HSE06 gives the (010) surface plane of Pb3SnSe4 [C2/m] (4.3 Å film) a CBM depth below vacuum of 3.1 eV. EAM (force field) gives the (100) surface plane of Co3Pt3Ni2 [Immm] (7.3 Å film) a surface formation energy of 2.4 J m⁻². HSE06 gives a tin substitutional on gallium in PdGaAl [I4mm] (1 in 9) an average DOS within approximately ±0.4 eV of the Fermi level of 0.190 states/eV per atom. GW (G0W0 from r2SCAN) predicts that a 2D slab of TeSe2 [C2/m] (1 layer) has a calculated bandgap energy of 2.6 eV. HSE06 predicts that the (010) surface plane of BiAs3Se6 [P21/m] (3.8 Å film) has a CBM depth below vacuum of 3.7 eV. r2SCAN predicts that SrCaMnSe3 [Cmcm] (remark: not the ground state) has a maximum local spin moment of 4.326 Bohr magnetons. HSE06 predicts that N substituting for C in Nb4AuSiC2 [P-6m2] (1 in 8) has a substitutional energy of -0.6 eV. r2SCAN gives a bismuth substitutional on molybdenum in A15 Mo3Al (1 in 24) a substitutional energy of 4.1 eV.